Computed values

HSE06-D3(BJ)//r2SCAN+rVV10 gives the reaction O-GaEt2* + N2O → O-GaEt(OEt)* + N2 (oxidant's insertion; following O-H* + GaEt3 → O-GaEt2* + C2H6; the grafted Ga is bonded to one O and one OH of the surface) on OH-terminated α-cristobalite SiO₂(101) with 4.9 OH nm⁻² as single silanols (1.63 nm² cell) a calculated gap of the thin slab with its surface states (before the step) of 5.45 eV, a highest occupied level of the slab (before the step, relative to vacuum) of -6.72 eV, a lowest unoccupied level of the slab (before the step, relative to vacuum) of -1.28 eV, a calculated gap of the thin slab with its surface states (at the transition state) of 2.61 eV, a calculated gap of the thin slab with its surface states (after the step, with any gaseous product gone) of 6.16 eV and a highest occupied level of the slab (after the step, with any gaseous product gone, relative to vacuum) of -7.30 eV.
PBEsol on rescaled r2SCAN geometries predicts that the point defect Oᵢ in cubic WN in #221 (O takes a site of N and pushes that atom out, under 1 bar each of H2O and H2, if no compound forms) (remark: not checked against measurements; the lowest interstitial has a host atom off its site, which may take a high barrier to reach; in the undisturbed crystal it would dissolve less, bind to vacancies much more strongly and perhaps move faster) has a log10 of the solubility in O atoms per host atom (100 °C) of -9.1, a log10 of the solubility in O atoms per host atom (400 °C) of -5.8 and a log10 of the solubility in O atoms per host atom (800 °C) of -4.2.
rev-vdW-DF2 with HSE06 band edges gives the point defect Naᵢ in cubic InAl₃P₄ in #215 (an ordered alloy, with the pure elements as reservoirs) (remark: a lower state may be missing; not checked against measurements) a formation energy with Fermi level in mid gap of 0.96 eV and a most stable charge with Fermi level in mid gap of 1 e.
DFT-r2SCAN gives Be dissolved in orthorhombic TiSi₂ in #63 (rich limits set by the pure elements or spontaneous vacancies, ignoring other compounds) (remark: this method missed its lab check) an equilibrium activation energy of diffusion by Si vacancies, from its most stable site (Ti-rich) of 1.43 eV and an equilibrium activation energy of diffusion by Si vacancies, from its most stable site (Si-rich) of 2.13 eV.